DFT results

formula & symmetry & case & functional & atomic volume [Å^3/atom] \\
\hline
MgSe$_7$Zn$_6$ & R3m & - & GGA-PBEsol & 22.9 \\
Co2GaGe2 & P-3m1 & - & TM & 13.2 \\
ordered Cd$_{0.5}$Zn$_{0.5}$S$_{0.5}$Se$_{0.5}$ & R3m & under uniaxial strain of -3% in the [0001] direction & GGA-PBEsol & 23.2 \\
Sr2Mn2OTe2F2 & I4/mmm & -1.5% uniaxial strain along [110] & r²SCAN & 20.1 \\
AuMgPd$_2$ & P4/mmm & - & r²SCAN & 15.8 \\
RhTa$_5$ & P4/mmm & (001) plane strained biaxially by +1% & r²SCAN & 17.4 \\
InMg$_2$NaS$_2$Se$_2$ & Fmm2 & - & GGA-PBEsol & 26.1 \\
Ni$_2$Si$_2$Zn & I4/mmm & - & r²SCAN & 13.3 \\